First-principles data

We ran ωB97M-V/C-PCM//B3LYP-D4 on Si-O bond breaking by H2O in the water-solvated Si(OH)2F-OSiH3 cluster model of SiO2 (pure water, 4 explicit water molecules added, via the associative pathway) (remark: this method missed its lab check; in ωB97M-V/SMD it lies below a neighboring minimum, so is no barrier from that side) and found that its Gibbs energy of the second transition state relative to the separated reactants (H transfer, 25 °C) is 46.1 kJ/mol.